Calculated properties

Compound, Space group, Functional, Remark, Enthalpy of mixing ΔH_mix from the P63/mmc end members CrS2 and CrSe2 [meV/atom]
Cr4S3Se5, #8, HSEsol, doubtful: it includes the strain energy of another functional's geometry, 0.313